DFT results

Crystal	Space group	System	Functional	Remark	Result	experiment
Sc4COCl4	-	sheet, +1.5% biaxial strain in its plane	DFT-PBE	-	calculated band gap 0.00 eV	-
CoMn₁₅	Pm-3m	-	DFT-PBEsol	-	volume 10.8 Å³/atom	-
Ba2BiTaO6	I4/m	-	DFT-PBE	-	formation energy -2.54 eV/atom	-
CoPtRuSi₆	I4mm	-	MACE-MPA-0 (machine-learned potential)	-	bulk modulus 156 GPa	-
Ni₉PdPt₂	P4/mmm	-	PET-OMat-S (machine-learned potential)	-	shear modulus (Hill average) 86.05 GPa; Young's modulus (Hill average) 225.8 GPa; elastic constant C11 274.8 GPa; elastic constant C12 162.3 GPa; elastic constant C13 162.7 GPa; elastic constant C33 273.2 GPa	-
MoS₃Se₅W₃	P3m1	(0001) in-plane biaxial strain of -1.2%	PBE+D3(BJ)	-	mean electron effective mass 0.57 m_e	-
K4CuNiF8	P4/mmm	-	PBE+U	-	volume 15.8 Å³/atom	-
CdSiTe₂	P-6m2	-	LDA (VWN)	doubtful	density of states within about 0.2 eV of the Fermi level 0.104 states/eV per atom	-
As₂Ni₂Sr	I4/mmm	-	DFT-PBE	-	volume 18.4 Å³/atom	-
dwornikite (H₂NiO₅S)	-	-1% strain applied along the [001] axis	DFT-PBE	doubtful	hole mass (harmonic mean over directions) 4.481 m_e	-
GaIn₂Sb₃	P-3m1	-	DFT-PBEsol	-	density 7.068 g/cm³; mean distance to the nearest neighbour 2.932 Å; lattice constant a 4.157 Å; lattice constant c 10.43 Å; mean distance from the Ga site to its 6 nearest neighbours 2.861 Å	-
hexagonal BN	-	-2% strain applied along the [11-20] axis	DFT-PBE	-	calculated band gap 3.57 eV	unstrained BN (hexagonal, P63/mmc): band gap 6.4 eV (approximate)
zinc-blende InSb	-	-	DFT-PBE	-	bulk modulus 37 GPa	bulk modulus 46.9 GPa
KS₃Ta	R3c	-	vdW-DF-cx	-	calculated smallest direct gap 0.613 eV	-
zeta phase FeZn₁₃	-	-	r²SCAN+rVV10	-	density of states within about 0.4 eV of the Fermi level 0.278 states/eV per atom	-
omega-Ti	-	+1.6% (11-20) biaxial strain, out-of-plane dimension fixed	GFN1-xTB (tight binding)	without LO-TO splitting	highest zone-center phonon frequency 268 cm-1	-